First-principles data

crystal  space group  case  measured  method  remark  result
WMoC  Pna21  (010) surface, 12.2 Å film  -  PBE  -  calculated band-gap energy 0.00 eV
In2AlAsSb2  P3m1  Si-on-In substitution (SiIn) (next to 4 Sb), Si doping level: 12.5%  -  PBEsol  -  D(E) averaged from about 0.4 eV below to about 0.4 eV above EF 0.149 states/eV per atom
TaWSi2C4  P3m1  neutral Cu interstitial, 32-atom cell  -  revPBE  -  D(E) averaged from about 0.4 eV below to about 0.4 eV above EF 0.324 states/eV per atom
LuSi2NbO8  I-4m2  Ga-on-Si substitution (GaSi) (site 1 of 2), substitution level 1/6  -  PBEsol  -  ΔE_sub 5.88 eV
PtPdGe2(010) surface  Pmn21  11.4 Å thick film  -  PBEsol  -  surface energy per unit area 1.55 J m-2
Ge2Si  Cm  -  -  HSE06  -  calculated largest spacing between adjacent energy levels near the Fermi level 1.100 eV; calculated ε(lowest unoccupied) − ε(highest occupied) 1.100 eV
Al5GaSb6(010) surface  Cm  19.8 Å thick film  -  r²SCAN  -  E_vac − E_VBM 4.99 eV
RhSi  P21/c  -  RhSi (P213): formation enthalpy -122.17 kJ/mol  RPBE  doubtful: it includes the strain energy of another functional's geometry  formation energy per atom -0.74 eV/atom
TiTaAl4  Amm2  (010) surface, 9.7 Å film  -  r²SCAN  -  D(E) averaged from about 0.2 eV below to about 0.2 eV above EF 0.482 states/eV per atom
ZrSn3C4  P-43m  -  -  PET-OMAD-S (machine-learned potential)  -  bulk modulus K 131 GPa
In2Ga2As3Sb  R3m  Fe substituting for Ga (site 2 of 2), 1 in 8  -  PBEsol  doubtful  unit cell dimension c 41.90 angstrom
MgCd4HgSeS5  Cm  -  -  LAK  doubtful: it includes the strain energy of another functional's geometry  alloy formation enthalpy from the Cm parent compounds MgCd4HgSe6 and MgCd4HgS6 5.468 meV/atom
SnGeSeTe(11-20) surface  R3m  6.3 Å thick film  -  HSE06@PBE  -  calculated minimum direct band gap 1.297 eV
SrTiTe3  P63/mmc  -  -  PBE  -  D(E) averaged from about 0.4 eV below to about 0.4 eV above EF 0.521 states/eV per atom
CsCl-type RuAl  -  -  -  PBE+SOC  -  D(E) averaged from about 0.2 eV below to about 0.2 eV above EF 0.797 states/eV per atom; mean magnitude of the group velocity on the Fermi surface 5.417 10⁵ m/s
HfZrO4(010) surface  P21/m  7.2 Å thick film  -  PBEsol  doubtful: it includes the strain energy of another functional's geometry  surface energy per unit area 1.11 J m-2